First-principles data

MEAM (force field) run on Ti5Co7 (space group P-3m1) (remark: without LO-TO splitting) finished: top zone-centre optical mode = 393 1/cm
SevenNet-0 (machine-learned potential) run on TiV2Mn (space group Immm) (remark: doubtful: it relaxed to a cell whose proportions differ from the given one's by over 8%; without LO-TO splitting) finished: top zone-centre optical mode = 250 1/cm
SevenNet-0 (machine-learned potential) run on Ti3IrCo2 (space group P-3m1) (remark: without LO-TO splitting) finished: top zone-centre optical mode = 206 1/cm
DFT-PBEsol run on LaTaN2O (space group Pbcm) (remark: without LO-TO splitting) finished: top zone-centre optical mode = 930 1/cm
DFT (LDA) run on AuInSn (space group F-43m) (remark: without LO-TO splitting) finished: top zone-centre optical mode = 129 1/cm
MACE-MPA-0 (machine-learned potential) run on Cu2P (space group Fm-3m) (remark: without LO-TO splitting) finished: top zone-centre optical mode = 258 1/cm
SevenNet-0 (machine-learned potential) run on KLiRhF6 (space group P312) (remark: without LO-TO splitting) finished: top zone-centre optical mode = 557 1/cm
DFT-PBEsol run on Ir3PtAl4 (space group P4/mmm) (remark: without LO-TO splitting) finished: top zone-centre optical mode = 429 1/cm
DFT-PBEsol run on Ba2AuP (space group Fm-3m) (remark: without LO-TO splitting) finished: top zone-centre optical mode = 145 1/cm
DFT-PBEsol run on MnAu4Ag (space group P4/mmm) (remark: not the ground state; without LO-TO splitting) finished: top zone-centre optical mode = 181 1/cm
DFT-PBEsol run on BaSrCdAs2 (space group Cmc21) (remark: without LO-TO splitting) finished: top zone-centre optical mode = 175 1/cm
WC run on MgNiSi (space group P4/nmm) (remark: without LO-TO splitting) finished: top zone-centre optical mode = 360 1/cm
PET-OMAD-S (machine-learned potential) run on Ta4W5 (space group I4/mmm) (remark: without LO-TO splitting) finished: top zone-centre optical mode = 185 1/cm
PET-OMat-S (machine-learned potential) run on RbAlPH (space group P63mc) (remark: without LO-TO splitting) finished: top zone-centre optical mode = 1642 1/cm
DFT-PBEsol run on Ti4CrPd3 (space group P4/mmm) (remark: without LO-TO splitting) finished: top zone-centre optical mode = 313 1/cm
DFT-PBEsol run on Mn3FeNi2 (space group P4/mmm) (remark: without LO-TO splitting) finished: top zone-centre optical mode = 290 1/cm
SevenNet-l3i5 (machine-learned potential) run on CuPtF6 (space group R-3) (remark: without LO-TO splitting) finished: top zone-centre optical mode = 485 1/cm
PET-OMAD-S (machine-learned potential) run on Ta4Nb3 (space group R-3m) (remark: without LO-TO splitting) finished: top zone-centre optical mode = 183 1/cm
DFT-PBEsol run on Sr2Mn2SnO8 (space group C2/m) (remark: without LO-TO splitting) finished: top zone-centre optical mode = 661 1/cm
MEAM (force field) run on Ti3Co2 (space group P4/mmm) (remark: without LO-TO splitting) finished: top zone-centre optical mode = 360 1/cm
PET-OMat-S (machine-learned potential) run on Y3Pt2PdIn2Sn (space group Amm2) (remark: without LO-TO splitting) finished: top zone-centre optical mode = 180 1/cm
DFT-PBEsol run on Ti2MnFe (space group P4/mmm) (remark: without LO-TO splitting) finished: top zone-centre optical mode = 358 1/cm
DFT-PBEsol run on ScAgZnAl (space group F-43m) (remark: without LO-TO splitting) finished: top zone-centre optical mode = 241 1/cm
MACE-MPA-0 (machine-learned potential) run on NbNiSi (space group P4/nmm) (remark: without LO-TO splitting) finished: top zone-centre optical mode = 382 1/cm